Simulation summary

An O atom (bonded to 2 In and 1 Ga; 3.77 Å from the defect) at an O vacancy (charge 0; the missing O was bonded to 2 In and 2 Ga; nearest metals Ga at 1.6 Å, Ga at 1.7 Å, In at 2.6 Å, In at 2.8 Å and Ga at 3.4 Å) in amorphous In-Ga-O with In:Ga = 2:1 was studied in HSE06 on r2SCAN geometries (remark: such values missed their lab check; a learned potential made the glass; includes a lasting rearrangement of the glass), where its quadrupole coupling C_Q of ¹⁷O equals 5.33 MHz.
An O atom (bonded to 3 In; to 4 In without the defect; 3.85 Å from the defect) at an O vacancy with one H 2.3 Å away (charge -1; as H on metal; the missing O was bonded to 3 In; the metals nearest to the vacant site are In at 1.5 Å, In at 1.9 Å, In at 2.3 Å, In at 3.1 Å and In at 3.5 Å) in amorphous mixed oxide of indium, gallium and zinc in the atomic proportions 10:1:1 was studied in LAK on r2SCAN geometries (remark: such values missed their lab check; a learned potential made the glass; it may ionize in a larger cell; metals trap two of the electrons, and in HSE06 such forms are almost never as stable as charge +1), where its quadrupole coupling C_Q of ¹⁷O equals 3.92 MHz.
An O atom (bonded to 3 Ga; 2.90 Å from the defect) at an O vacancy (charge 0; the missing O was bonded to 3 Ga; nearest metals Ga at 1.4 Å, Ga at 1.7 Å, Ga at 2.3 Å, Ga at 3.3 Å and Ga at 3.4 Å) in amorphous form of Ga₂O₃ was studied in r2SCAN (remark: such values missed their lab check; a learned potential made the glass; includes a lasting rearrangement of the glass), where its quadrupole coupling C_Q of ¹⁷O equals 5.97 MHz and its field-gradient asymmetry η equals 0.31.
An O atom (bonded to 2 In and 2 Zn; 2.65 Å from the defect) at an O vacancy holding two H (charge +2; as one H on metal and a hydroxyl; the missing O was bonded to 3 In and 1 Zn; nearest metals In at 2.1 Å, In at 2.2 Å, Zn at 2.7 Å, In at 2.7 Å and Zn at 2.9 Å) in amorphous mixed oxide of indium, gallium and zinc in the atomic proportions 3:1:1 was studied in HSE06 on r2SCAN geometries (remark: such values missed their lab check; a learned potential made the glass), where its quadrupole coupling C_Q of ¹⁷O equals -2.15 MHz.
Within HSE06 on r2SCAN geometries, an O atom (bonded to 2 In and 1 Zn; 2.98 Å from the defect) at an O vacancy holding one H (charge -1; as H on metal; the missing O was bonded to 3 In and 1 Zn; nearest metals In at 1.8 Å, In at 2.2 Å, Zn at 2.2 Å, In at 2.3 Å and Zn at 3.7 Å) in amorphous mixed oxide of indium, gallium and zinc in the atomic proportions 2:1:2 (remark: such values missed their lab check; a learned potential made the glass; it may ionize in a larger cell; metals trap two of the electrons, and in HSE06 such forms are almost never as stable as charge +1) is found to have a quadrupole coupling C_Q of ¹⁷O of 4.38 MHz.
An O atom (bonded to 3 In and 1 Zn; 3.26 Å from the defect) at an O vacancy (charge +2; the missing O was bonded to 4 In; nearest metals In at 2.3 Å, In at 2.7 Å, In at 2.7 Å, In at 2.9 Å and In at 3.5 Å) in amorphous In-Zn-O with In:Zn = 5:1 was studied in LAK on r2SCAN geometries (remark: such values missed their lab check; a learned potential made the glass; includes a lasting rearrangement of the glass), where its quadrupole coupling C_Q of ¹⁷O equals -2.68 MHz.
An O atom (bonded to 2 In and 2 Zn; 3.69 Å from the defect) at interstitial H (charge +1; as a hydroxyl; nearest metals Zn at 2.4 Å, In at 2.5 Å, Zn at 2.5 Å, Ga at 2.6 Å and Zn at 2.7 Å) in amorphous mixed oxide of indium, gallium and zinc in the atomic proportions 3:2:1 was studied in LAK on r2SCAN geometries (remark: such values missed their lab check; a learned potential made the glass), where its quadrupole coupling C_Q of ¹⁷O equals 2.04 MHz.
An O atom (bonded to 1 Ga and 2 Zn; 2.91 Å from the defect) at two interstitial H from a split H2 (charge 0; as one H on metal and a hydroxyl; the metals nearest to either H are Zn at 1.6 Å, Zn at 2.5 Å, In at 2.6 Å, In at 2.6 Å and In at 2.8 Å) in amorphous mixed oxide of indium, gallium and zinc in the atomic proportions 1:1:2 was studied in r2SCAN (remark: such values missed their lab check; a learned potential made the glass), where its quadrupole coupling C_Q of ¹⁷O equals 5.47 MHz and its field-gradient asymmetry η equals 0.55.
An O atom (bonded to 1 In and 3 Zn; 2.67 Å from the defect) at an O vacancy (charge 0; the missing O was bonded to 2 In and 2 Zn; nearest metals Zn at 1.7 Å, In at 2.1 Å, In at 2.1 Å, Zn at 2.7 Å and Zn at 3.3 Å) in amorphous In-Zn-O with In:Zn = 1:2 was studied in r2SCAN (remark: such values missed their lab check; a learned potential made the glass; it may ionize in a larger cell), where its quadrupole coupling C_Q of ¹⁷O equals -2.03 MHz and its field-gradient asymmetry η equals 0.47.
Within HSE06 on r2SCAN geometries, an O atom (bonded to 4 In; 2.88 Å from the defect) at an O vacancy holding two H (charge 0; as two H on metals; the missing O was bonded to 4 In; nearest metals In at 2.1 Å, In at 2.2 Å, In at 2.3 Å, In at 2.4 Å and Ga at 3.2 Å) in amorphous mixed oxide of indium, gallium and zinc in the atomic proportions 4:1:1 (remark: such values missed their lab check; a learned potential made the glass) is found to have a quadrupole coupling C_Q of ¹⁷O of -2.55 MHz.
Within HSE06 on r2SCAN geometries, an O atom (bonded to 2 In and 2 Zn; 2.64 Å from the defect) at an O vacancy holding one H (charge +1; as H on metal; the missing O was bonded to 2 In and 2 Zn; nearest metals Zn at 1.9 Å, In at 2.0 Å, Zn at 2.3 Å, In at 2.4 Å and Ga at 3.4 Å) in a-InGaZnO₄ model prepared by cooling at 3 K/ps (remark: such values missed their lab check; a learned potential made the glass; the sign means little, as η is near 1) is found to have a quadrupole coupling C_Q of ¹⁷O of 1.85 MHz.
Within r2SCAN, an O atom (bonded to 2 Ga and 1 Zn at 1.85 to 2.02 Å) in amorphous Ga-Zn oxide (Ga:Zn = 5:1) (defect-free, quenched sample 8) (remark: such values missed their lab check; a learned potential made the glass) is found to have a quadrupole coupling C_Q of ¹⁷O of 5.55 MHz and a field-gradient asymmetry η of 0.34.